| compound | space group | case | functional | ⟨vF⟩ [10⁵ m/s] |
|---|---|---|---|---|
| Pd₃Zn | Pmmm | with the lattice vectors of Rh₃Zn | HISS | 7.237 |